Calculated properties

formula & symmetry & case & functional & remark & result \\
\hline
Zn-for-Cu substitution at the Σ5 (310)[001] STGB of θ-CuAl2 & - & one solute atom per 0.91 nm² & PBEsol & not checked against measurements & segregation energy from a substitutional site in bulk CuAl2 (negative if bound) (most stable site) 0.00 eV \\
interstitial O atom close to the interface between Al2O3 and 4H-SiC(0001) & - & 5.0 Å into the 4H-SiC from interface 2, the C face, (000-1), of 4H-SiC against Al2O3, bonded to 1 C + 2 Si at charge +2, bonded to 3 Si at charge -2, Fermi level at the VBM of 4H-SiC, against O2 molecules & HSE06 & one site in one model; involves a charge that breaks a bond of the interface's own; not checked against measurements & formation energy (charge -1) 3.22 eV \\
CO(ads) on Ir(100) & - & 1.19 nm² cell & rev-vdW-DF2 & the surface itself rearranges; a forced packing, past saturation & work function (18.5 per nm²) 6.64 eV; mean Bader charge per adsorbate (18.5 per nm²) -0.15 e \\
SiO2(101) surface in the α-cristobalite phase with a silanol number of 4.9 OH/nm² (single silanols) & - & etch step (*O)SiF3 + HCl(g) + NH3(g) → *OH + NH3(g) + SiClF3(g) (HCl breaking the last Si-O back bond, with NH3 as the proton's relay; once the site has reacted with 2 HF), 1.63 nm² cell & RPBE//r2SCAN+rVV10 & r2SCAN+rVV10 missed its lab check on barriers; a higher saddle may lie on the way; the saddle covers only a later part of the step & transition-state energy (relative to the separated reactants) 0.84 eV \\
gaseous MoFCl & - & name: chlorofluoromolybdenum & binary-encounter-Bethe (BEB) theory on G0W0 levels//ωB97X-D3(BJ) & not checked against measurements & electron-impact ionization rate coefficient (Maxwellian electrons, kT = 2 eV) 3.5e-16 m³/s; electron-impact ionization rate coefficient (Maxwellian electrons, kT = 3 eV) 2.6e-15 m³/s; electron-impact ionization rate coefficient (Maxwellian electrons, kT = 5 eV) 1.6e-14 m³/s; electron-impact ionization rate coefficient (Maxwellian electrons, kT = 10 eV) 7.5e-14 m³/s \\
β-silicon nitride & P63/m & magnesium incorporated on the silicon sublattice next to a silicon-on-nitrogen antisite, on the N site with 3 Si neighbours at a mean 1.73 Å, net spin 1 μB at charge 0 and 0 μB at charge -1, in a metastable form at charge 0 & HSE06 & it has rearranged away from the named sites & transition level above valence band (0/-1) 3.50 eV; transition level below conduction band (0/-1) 2.26 eV \\
amorphous 1:3:6 indium-gallium-zinc oxide & - & O atom (bonded to 2 Ga and 2 Zn; to 1 Ga and 2 Zn without the defect; 3.62 Å from the defect) at an O vacancy (charge +2; the missing O was bonded to 1 Ga and 3 Zn; nearest metals Zn at 2.0 Å, Zn at 2.1 Å, Zn at 2.1 Å, Ga at 2.5 Å and Zn at 3.2 Å) & LAK on r2SCAN geometries & such values missed their lab check; a learned potential made the glass & quadrupole coupling C_Q of ¹⁷O -1.78 MHz \\
amorphous 2:1:2 indium-gallium-zinc oxide & - & O atom (bonded to 2 In and 1 Ga; 3.95 Å from the defect) at an O vacancy holding two H (charge +2; as one H on metal and a hydroxyl; the missing O was bonded to 1 In, 1 Ga and 1 Zn; nearest metals Ga at 1.7 Å, In at 2.3 Å, Zn at 2.4 Å, In at 3.3 Å and Zn at 3.4 Å) & r2SCAN & such values missed their lab check; a learned potential made the glass & quadrupole coupling C_Q of ¹⁷O 5.58 MHz; field-gradient asymmetry η 0.69 \\
inward diffusion of B at the Ru(10-10) surface & - & 1.4 B atoms/nm², from its most stable site on the surface to that up to 2.15 Å deep & RPBE + harmonic transition-state theory on rescaled rev-vdW-DF2 geometries and vibrations & not checked against measurements & log10 of the rate constant in s⁻¹ (200 °C) -2.0; log10 of the rate constant in s⁻¹ (300 °C) 0.6; log10 of the rate constant in s⁻¹ (400 °C) 2.4 \\
La2Hf2O7 with an amorphous structure & - & reaction Hf-O + HF → Hf-F + H-O of one molecule with one Hf-O bond, lowest found in a search over such bonds & PBE0-D3(BJ) on r2SCAN+rVV10 geometries & the same calculation in r2SCAN+rVV10 missed its lab check on reaction energies; a learned potential made the glass; the search is unsure in glasses with a metal; may be too high, as the bonds picked for it gave no value; the attacked bond doesn't fully break & reaction energy (from the free gas and the empty glass, negative if favourable) -1.53 eV \\
hydroxylated m-HfO2(-111) surface with terminal OH, bridging OH and H2O coverages of 2.3, 2.3 and 2.3 nm⁻² & - & C atom (in C5H7O2; bonded to O and 2 C; one of 2 alike) of reacted acetylacetone (enol) (split into C5H7O2 (on Hf) and H (on O)), coverage 0.76 per nm² & r2SCAN+rVV10 & other products may be lower & bond length C-O 1.26 Å; shortest bond length C-C 1.41 Å; longest bond length C-C 1.50 Å; height above the adsorbate-free surface's top heavy atom 2.3 Å \\
thermal ALD of Ni2Al3 on Al-terminated Ni2Al3(10-11) from Ni(Me-amd)2, then AlH3(N(CH3)3) & - & doses: 10 Pa for 2 s then 100 Pa for 10 s, with 5 s purges, Me-amd: N,N'-dimethylacetamidinate & a mean-field microkinetic model on rev-vdW-DF2 (worse than guessing on published processes) & this model missed its lab check; growth from the precursor alone may be false; the precursor already loosens a ligand as it lands; the model has no sink for the precursor's carbon, so any that stays limits growth; saturation is unsure, as dense layers rebuild the surface; by-products leave only because the model's crowding weakens their binding; unlimited, CVD-like growth from an endless supply of gas, off the film's composition, with solid C favoured; the amount may depend on the film's assumed reach; the co-reactant alone keeps depositing its own metal & net Al growth per cycle (200 °C) 200000 atoms/nm²; net Ni growth per cycle (200 °C) 47 atoms/nm² \\
amorphous gallium-zinc oxide (2:1 Ga:Zn) & - & Zn atom (bonded to 3 O; 3.65 Å from the defect) at an O vacancy (charge +2; the missing O was bonded to 2 Ga and 1 Zn; nearest metals Zn at 1.8 Å, Ga at 2.1 Å, Ga at 2.6 Å, Zn at 3.0 Å and Ga at 3.3 Å) & HSE06 on r2SCAN geometries & such values missed their lab check; a learned potential made the glass & quadrupole coupling C_Q of ⁶⁷Zn 48.9 MHz \\
rutile TiO2 & P42/mnm & Au on Ti's site, net spin 0 μB at charge +1 and 1 μB at charge 0 & HSE06 & one charge is never the lowest (negative U); depends on the cell's size; the host also self-traps holes; a lower state was found; such barriers missed their lab check, and real ones can be far lower & classical capture barrier from the configuration-coordinate curves (hole capture at charge 0) 0.13 eV; Marcus capture barrier (hole capture at charge 0) 0.11 eV \\
crystalline CuO & P21/c & etch reaction CuO(s) + 2 HCl(g) + NH3(g) → CuCl2(NH3)(g) + H2O(g) & RPBE//r2SCAN+rVV10 & only r2SCAN+rVV10 has a lab check's verdict; r2SCAN+rVV10 distorts this crystal's cell & overall reaction energy per atom removed -1.34 eV \\
gaseous Co(CO)(NO)(py)⁻ & - & doublet, anion of: carbonyl(nitrosyl)(pyridine)cobalt & ωB97X-D3(BJ) & - & Hirshfeld spin population on the nitrosyl ligand 1.40; Hirshfeld spin population on the pyridine ligand 0.85 \\